Simulation summary

GeN4SiSn in P21/m, #11, (010) surface, 4.7 Å thick
functional: r²SCAN+D3(BJ)
remark: doubtful: it includes the strain energy of another functional's geometry
surface energy: 2.35 J/m²

Ga5P3As2 in R3m
functional: PET-OMAD-S+D3(BJ) (machine-learned potential)
formation energy: -0.33 eV per atom

In2SSe in P3m1, #156, 2D slab, 1 monolayer
functional: PBE+D3(BJ)
remark: doubtful
electron affinity: 4.56 eV

Bi2GaS6Sb, 2D slab
functional: LDA
remark: doubtful
electron affinity: 5.13 eV

wurtzite ZnS in P63mc
functional: HSE06@PBE
calculated band gap: 3.38 eV
experiment: band gap 3.91 eV (2H, 2 K, gap at Gamma)

rock-salt SrSe in Fm-3m
functional: LDA
mean electronic relative permittivity: 5.554
long-wavelength refractive index (mean over directions): 2.357
birefringence (extraordinary less ordinary index): 0.000
experiment: electronic permittivity 4.33 (rock salt (B1)), refractive index 2.19 (at 656 nm)

RhTe2 in C2/m, #12
functional: PBE+D3(BJ)
density of states within about 0.4 eV of the Fermi level: 0.507 states/eV per atom
Drude plasma energy (mean over directions): 5.627 eV
resistivity times mean free path, ρλ (mean over directions): 12.05 10⁻¹⁶ Ω m²

AgBr2Cu in R3m, #160, (11-20) surface, 4.2 Å thick
functional: PBE
mean distance to the nearest neighbour: 2.451 Å
distance between the film's outermost nuclei: 2.718 Å
shortest distance between two atoms: 2.386 Å

Al4P3Sb in Cm, neutral Al vacancy (site 4 of 4), 32-atom cell
functional: r2SCAN
mean outward shift of the defect site's first shell of neighbours: 0.009 Å
largest shift of a host atom: 0.170 Å

TaMoS3Se in P3m1, neutral Mo vacancy, 24-atom cell, from the pure elements
functional: PBE+D3(BJ)
formation energy: 5.78 eV

Sb2Te3 in R-3m, sheet, 2 layers
functional: r2SCAN
ionization potential: 4.70 eV

HSi4, 2D slab, F substituted for the outermost H atoms
functional: SCAN
calculated smallest direct gap: 1.778 eV

HfN5Ti2Zr2 in C2/m, #12, Ta dopant on a Zr site, 25% Ta doping
functional: SCAN
density of states within about 0.4 eV of the Fermi level: 0.392 states/eV per atom

Si2W in Fmmm, #69
functional: r2SCAN
density of states within about 0.4 eV of the Fermi level: 0.099 states/eV per atom

MgTi in Pm-3m, #221, (110) surface, 7.1 Å thick
functional: PBEsol
surface energy: 1.53 J/m²

C2LiNa in Imm2, #44, (100) surface, 4.1 Å thick
functional: PBEsol
calculated band gap: 3.89 eV